DFT results

DFT (r2SCAN) predicts that the (10-11) face of tungsten ruthenium nitride (W2RuN) (P6_3/mmc, hexagonal) has an electron work function of 4.57 eV.

DFT (r2SCAN) predicts that La3GeC (101) (Pnma, orthorhombic) has an electron work function of 2.68 eV.

DFT (PBEsol) predicts that Pt2GeSi (001) (P2_1/m, monoclinic) has an electron work function of 4.65 eV.

r2SCAN+rVV10 gives the (110) surface of RhCuGa2 (Cmme) an electron work function of 4.80 eV.

DFT (r2SCAN) gives intermetallic Y3Pd2 (10-11) (R-3, rhombohedral) an electron work function of 3.19 eV.

DFT (r2SCAN) predicts that full-Heusler InTiNi2 (331) (non-spin-polarized) has an electron work function of 4.04 eV.

DFT (r2SCAN) gives the (013) face of cerium tantalum carbide (Ce2TaC2) (Immm, orthorhombic) an electron work function of 3.31 eV.

DFT (r2SCAN) gives Hf2CN (10-12) (P6_3/mmc, hexagonal) an electron work function of 3.58 eV.